compound & symmetry & method & magnetic moment [μB per atom] \\
\hline
Zn$_{2}$PtNi$_{5}$ & #65 & r2SCAN & 0.4 \\
FeAg$_{2}$K$_{3}$F$_{9}$ & #12 & r2SCAN+U & 0.3 \\
TiIn$_{3}$Cl$_{6}$ & #14 & r2SCAN+U+rVV10 & 0.1 \\
CaLaNiO4 & I4mm & r2SCAN+U & 0.1 \\
CuPd$_{14}$Ge & #38 & r2SCAN & 0.2 \\
Tc2Br3F3 & P2/c & r2SCAN+rVV10 & 0.0 \\
Fe$_{2}$BaI$_{8}$ & #12 & r2SCAN+U+rVV10 & 0.0 \\
ZnTaTi$_{2}$ & #123 & r2SCAN & 0.4 \\
BiBa$_{7}$Se$_{5}$ & #63 & r2SCAN+rVV10 & 0.1 \\
Ga$_{9}$Mn$_{13}$ & #12 & r2SCAN & 0.0 \\
Fe$_{2}$TlSe$_{2}$ & #63 & r2SCAN & 0.0 \\
ZrVO2Cl2 & Pmm2 & r2SCAN+U+rVV10 & 0.0 \\